First-principles data

HSE03 run on (100)-oriented tetragonal HfTaC2 surface (space group P4/nmm), film 9.6 angstroms in thickness (remark: doubtful: it includes the strain energy of another functional's geometry) finished: surface energy γ = 3.6 J m⁻²
HISS run on (010)-oriented monoclinic La2AgF8 surface (space group C2/m), film 16.9 angstroms in thickness finished: mean density of states in a window of roughly ±0.2 eV centred on EF = 0.425 states/eV per atom
r2SCAN run on orthorhombic CaFeOSe (space group Pnma), neutral interstitial iron (Fe_i), supercell size: 32 atoms, reference: pure elements finished: E_form = 3.5 eV
rSCAN run on monoclinic CaMg3Ti4O12 (space group Pm) (remark: doubtful: it includes the strain energy of another functional's geometry) finished: ΔH_mix relative to CaTiO3 (Pnma) and MgTiO3 (Pnma) = 19.49 meV per atom
LDA run on cubic PtAg3 (space group Pm-3m), lutetium incorporated on the platinum sublattice (Lu_Pt), 1 of 8 replaced finished: mean density of states in a window of roughly ±0.4 eV centred on EF = 0.340 states/eV per atom
HSE06 run on cubic Mg6Bi2N (space group Fm-3m), neutral magnesium vacancy defect (v_Mg), supercell size: 36 atoms, reference: pure elements (remark: doubtful: it includes the strain energy of another functional's geometry) finished: E_form = -0.6 eV
LDA run on Ca3Mg2Ag (space group P4/mmm), (110) surface, 10.5 Å film finished: WF = 2.2 eV
GAM run on orthorhombic Pd2B (space group Pnnm), tungsten incorporated on the palladium sublattice (W_Pd), 1 of 16 replaced (remark: doubtful: it includes the strain energy of another functional's geometry) finished: energy of substitution = 2.5 eV
HISS run on (001)-oriented monoclinic Ru2Rh3Pt4 surface (space group C2/m), film 11.6 angstroms in thickness finished: WF = 5.4 eV
r2SCAN run on orthorhombic V2Rh3Pt (space group Cmmm) finished: lattice parameter a = 3.833 Å, unit-cell parameter b = 11.52 Å, c = 3.734 Å, density = 12.21 g/cm3, average nearest-neighbor distance = 2.665 Å, mean Rh–neighbor distance (12 nearest neighbors) = 2.688 Å
OFR2 run on Ca2RhPd3Ge4 (space group P-4m2), neutral Rh interstitial, 40-atom cell finished: mean density of states in a window of roughly ±0.4 eV centred on EF = 0.455 states/eV per atom
PBEsol run on hexagonal TiZnGa (space group P-6m2) finished: Debye temperature ΘD from the average sound velocity = 476.6 K
HISS run on (001)-oriented monoclinic Bi2SO6 surface (space group C2/c), film 3.9 angstroms in thickness finished: electron affinity χ = 2.0 eV
r2SCAN run on (010)-oriented monoclinic Rb2WF4Cl2 surface (space group C2/m), film 6.2 angstroms in thickness finished: IP = 2.7 eV
HSE06 run on Co3Rh5Zn4B4 (space group P1) (remark: doubtful: it includes the strain energy of another functional's geometry) finished: ΔH_mix relative to Rh2ZnB (Cmcm) and Co2ZnB (Cmcm) = 29.98 meV per atom
N12-SX run on (001)-oriented tetragonal Cs2HgF4 surface (space group I4/mmm), film 14.2 angstroms in thickness finished: electron affinity χ = 2.1 eV
PBEsol run on (100)-oriented tetragonal ScGeO surface (space group P4/nmm), film 9.2 angstroms in thickness finished: mean density of states in a window of roughly ±0.2 eV centred on EF = 0.176 states/eV per atom
HSE06 run on monoclinic ordered Mo2As2.5P0.5 (space group Cm) (remark: doubtful: it includes the strain energy of another functional's geometry) finished: ΔH_mix relative to Mo2P3 (P-6m2) and Mo2As3 (P-6m2) = 20.99 meV per atom
HSE06 run on orthorhombic Ga2SiO5 (space group Cmcm), nickel incorporated on the gallium sublattice (Ni_Ga), 25% Ni substitution (remark: doubtful) finished: calculated largest spacing between adjacent energy levels near the Fermi level = 1.900 eV
vdW-DF2 run on (11-20)-oriented hexagonal SrAl2As2 surface (space group P63/mmc), film 4.0 angstroms in thickness finished: calculated direct band gap = 0.725 eV
LDA run on monoclinic Y4CuSeS2 (space group P2/m) finished: mean density of states in a window of roughly ±0.4 eV centred on EF = 0.535 states/eV per atom
PBEsol run on TiRuCoAl (space group F-43m), (110) surface, 6.3 Å film finished: mean density of states in a window of roughly ±0.2 eV centred on EF = 0.780 states/eV per atom
r2SCAN run on (100)-oriented orthorhombic CaZn2AlSi surface (space group Imm2), film 12.0 angstroms in thickness finished: calculated Eg = 0.0 eV
r2SCAN run on TiNb2N3 (space group P-6m2) finished: formation energy per atom = -1.4 eV per atom